## amorphous La0.8Si0.2O0.97N0.42 on 4H-SiC
r2SCAN with hybrid band edges results
remark: a learned potential made the glass; this method failed a lab check: barrier for electrons
CBO (La₀.₈Si₀.₂O₀.₉₇N₀.₄₂ − 4H-SiC): 0.295 eV

## α-Pt₂Si(101) deposited on scheelite-type HfGeO₄(001)
r2SCAN+rVV10 with HSE06 band edges results
remark: this method failed a lab check: a barrier's change between two metals on one substrate
Schottky barrier height for electrons: 2.00 eV
Schottky barrier height for holes: 4.25 eV

## TiSi₂(021) (Cmcm) deposited on monoclinic SrAl₄O₇(110)
r2SCAN+rVV10 with HSE06 band edges results
remark: this method failed a lab check: a barrier's change between two metals on one substrate
Schottky barrier height for electrons: 1.48 eV
Schottky barrier height for holes: 4.11 eV

## AlP(001) with a Sc₃In overlayer
r2SCAN with HSE06 band edges results
remark: this method failed its lab check
Schottky barrier height for electrons: 0.31 eV
Schottky barrier height for holes: 1.95 eV

## RhSn2 on Si(110)
r2SCAN with HSE06 band edges results
remark: this method failed its lab check
Schottky barrier height for electrons: 0.66 eV
Schottky barrier height for holes: 0.46 eV

## B20 PdGa(111) deposited on trigonal CaZn₂P₂(0001)
r2SCAN+rVV10 with HSE06 band edges results
remark: this method failed a lab check: a barrier's change between two metals on one substrate
Schottky barrier height for electrons: 1.13 eV
Schottky barrier height for holes: 0.37 eV

## ZnTe(110) with a Ba overlayer
r2SCAN with HSE06 band edges results
remark: this method failed a lab check: a barrier's change between two contacts on one III–V crystal; this method failed a lab check: a barrier's change between two nitrides or other such compounds on Si or Ge
Schottky barrier height for electrons: 0.74 eV
Schottky barrier height for holes: 1.22 eV

## amorphous Be0.6Ti0.4O1.4 on 4H-SiC
r2SCAN with hybrid band edges results
remark: a learned potential made the glass; this method failed a lab check: barrier for electrons
CBO (Be₀.₆Ti₀.₄O₁.₄ − 4H-SiC): -0.167 eV

## Si(111) with a NiSi₂ overlayer, with Sb segregation
r2SCAN with HSE06 band edges results
remark: this method failed its lab check
Schottky barrier height for electrons: 0.36 eV
Schottky barrier height for holes: 0.76 eV

## Si(001) with a Ti₅Si₃ overlayer, with Sn segregation
r2SCAN with HSE06 band edges results
remark: this method failed its lab check
Schottky barrier height for electrons: 0.30 eV
Schottky barrier height for holes: 0.82 eV

## AlN(0001) with a BaSi overlayer
r2SCAN with HSE06 band edges results
remark: this method failed its lab check
Schottky barrier height for electrons: 1.83 eV
Schottky barrier height for holes: 3.78 eV

## GaN(0001) with a LaZn₅ overlayer
r2SCAN with HSE06 band edges results
remark: this method failed its lab check
Schottky barrier height for electrons: 0.80 eV
Schottky barrier height for holes: 2.35 eV

## InAlAs₂(001) with an YSi overlayer
r2SCAN with HSE06 band edges results
remark: this method failed a lab check: a barrier's change between two contacts on one III–V crystal; this method failed a lab check: a barrier's change between two nitrides or other such compounds on Si or Ge
Schottky barrier height for electrons: 0.30 eV
Schottky barrier height for holes: 1.06 eV

## tetragonal Sn(110) deposited on tetragonal Si₃Ge(210) [diamond structure (310)]
r2SCAN+rVV10 with HSE06 band edges results
remark: this method failed a lab check: a barrier's change between two metals on one substrate
Schottky barrier height for electrons: 0.52 eV
Schottky barrier height for holes: 0.31 eV

## InGaSb₂/a-Ta₀.₇P₀.₃O₂.₅ interface
r2SCAN with hybrid band edges results
remark: a learned potential made the glass; this method failed its lab check
CBO (Ta₀.₇P₀.₃O₂.₅ − InGaSb₂): 1.949 eV
VBO (InGaSb₂ − Ta₀.₇P₀.₃O₂.₅): 4.01 eV

## Zn on InP(001)
r2SCAN with HSE06 band edges results
remark: this method failed a lab check: a barrier's change between two contacts on one III–V crystal; this method failed a lab check: a barrier's change between two nitrides or other such compounds on Si or Ge
Schottky barrier height for electrons: 0.30 eV
Schottky barrier height for holes: 1.04 eV

## ZnSe(001) with an Al overlayer
r2SCAN with HSE06 band edges results
remark: this method failed a lab check: a barrier's change between two contacts on one III–V crystal; this method failed a lab check: a barrier's change between two nitrides or other such compounds on Si or Ge
Schottky barrier height for electrons: 0.54 eV
Schottky barrier height for holes: 1.75 eV
experiment: Al on ZnSe: Schottky barrier for electrons 0.75 eV (300 K, n-type, highest reported value), Schottky barrier for holes 1.94 eV (interface Fermi level relative to valence band maximum)

## ZnO(0001) with a HfW₂ overlayer
r2SCAN with HSE06 band edges results
remark: this method failed its lab check
Schottky barrier height for electrons: -0.25 eV
Schottky barrier height for holes: 2.75 eV

## InAs(001) with a Sn overlayer
r2SCAN with HSE06 band edges results
remark: this method failed a lab check: a barrier's change between two contacts on one III–V crystal; this method failed a lab check: a barrier's change between two nitrides or other such compounds on Si or Ge
Schottky barrier height for electrons: -0.76 eV
Schottky barrier height for holes: 1.01 eV

## Pm-3m YPt3(110) on Pnma La2TiO5(100)
r2SCAN+rVV10 with HSE06 band edges results
remark: this method failed a lab check: a barrier's change between two metals on one substrate
Schottky barrier height for electrons: 1.38 eV
Schottky barrier height for holes: 3.72 eV

## Pd on AlGaSb2(110)
r2SCAN with HSE06 band edges results
remark: this method failed a lab check: a barrier's change between two contacts on one III–V crystal; this method failed a lab check: a barrier's change between two nitrides or other such compounds on Si or Ge
Schottky barrier height for electrons: 0.47 eV
Schottky barrier height for holes: 0.38 eV

## Co(0001)/MgF₂(100) stack
r2SCAN+rVV10 with HSE06 band edges results
Schottky barrier height for electrons: 2.97 eV

## substitutional C on the Si site at the Er₃Si₅(11-21)/Si(001) interface, 1.69×10¹⁴ per cm²
DFT (r2SCAN) results
remark: another sort of site lies lower; a nearly equal site gives another shift; an idealized interface; this method failed its lab check
n-type SBH: 0.49 eV
barrier height for hole injection from the contact: 0.29 eV

## H-terminated diamond(001) with a Ti₃Au overlayer
r2SCAN with HSE06 band edges results
remark: this method failed its lab check
Schottky barrier height for electrons: 4.06 eV
Schottky barrier height for holes: 1.24 eV

## Cd(0001) contact to 1L phosphorene
r2SCAN+rVV10 with HSE06 band edges results
remark: this method failed a lab check: a barrier's change between two contacts, against spectra
Schottky barrier height for electrons: 0.312 eV
Schottky barrier height for holes: 1.206 eV

## tetragonal Sn(100) deposited on cubic InP(110)
r2SCAN+rVV10 with HSE06 band edges results
remark: this method failed a lab check: a barrier's change between two metals on one substrate
Schottky barrier height for electrons: 0.44 eV
Schottky barrier height for holes: 0.94 eV
experiment: Sn on InP: Schottky barrier for electrons 0.35 eV (300 K, n-type, highest reported value)

## Pt5Ga3 on InAs(110)
r2SCAN with HSE06 band edges results
remark: this method failed its lab check
Schottky barrier height for electrons: -0.41 eV
Schottky barrier height for holes: 0.66 eV

## Pm-3m LuPd(110) on F-43m CdS(110)
r2SCAN+rVV10 with HSE06 band edges results
remark: this method failed a lab check: a barrier's change between two metals on one substrate
Schottky barrier height for electrons: -0.14 eV
Schottky barrier height for holes: 2.25 eV

## AlGaN₂(000-1) with a MoIr₃ overlayer
r2SCAN with HSE06 band edges results
remark: this method failed its lab check
Schottky barrier height for electrons: 1.78 eV
Schottky barrier height for holes: 2.40 eV

## NiAl(110)/Al-terminated LiAlO₂(101) stack
r2SCAN+rVV10 with HSE06 band edges results
Schottky barrier height for electrons: 2.81 eV

## Mo5Si3 on c-BN(001)
r2SCAN with HSE06 band edges results
remark: this method failed its lab check
Schottky barrier height for electrons: 3.06 eV
Schottky barrier height for holes: 2.72 eV

## cubic Ir(111) deposited on orthorhombic antiperovskite Sr₃SiO(100)
r2SCAN+rVV10 with HSE06 band edges results
remark: this method failed a lab check: a barrier's change between two metals on one substrate
Schottky barrier height for electrons: 0.74 eV
Schottky barrier height for holes: -0.06 eV